Computed values

r2SCAN gives an O atom (bonded to 2 Ga and 1 Zn; 3.79 Å from the defect) at an O vacancy (charge 0; the missing O was bonded to 3 Ga; nearest metals Ga at 1.2 Å, Ga at 1.7 Å, Ga at 3.0 Å, Zn at 3.1 Å and Ga at 3.5 Å) in amorphous In-Ga-Zn oxide (In:Ga:Zn = 1:4:1) (remark: such values missed their lab check; a learned potential made the glass) a ¹⁷O quadrupolar coupling constant C_Q of 5.33 MHz and a η (EFG) of 0.37.